PBE0-D3(BJ)//ωB97X-D3(BJ) run on gas-phase dissociation AlH2Ph → AlHPh + H (remark: not checked against measurements) finished: dissociation energy at 0 K = 3.42 eV
PBE0-D3(BJ)//ωB97X-D3(BJ) run on the gas-phase dissociation SbH2Ph → SbHPh + H (remark: not checked against measurements) finished: dissociation energy at 0 K = 2.62 eV